DFT results

With DFT (PBEsol), we obtain for Cd3HgSTe3 (P3m1) a lattice parameter a of 4.484 Å, a c of 14.65 Å, a density ρ of 6.201 g/cm^3 and a mean nearest-neighbour distance of 2.705 Å. Calculations on ordered Ge₀.₂Si₀.₈C (#156) with DFT (PBEsol) yield a lattice parameter a of 3.108 Å, a c of 12.73 Å, a density ρ of 3.820 g/cm^3, a mean nearest-neighbour distance of 1.893 Å, a minimum first-shell coordination distance d_min of C of 1.884 Å and a largest C–ligand distance in the first coordination shell of 1.987 Å.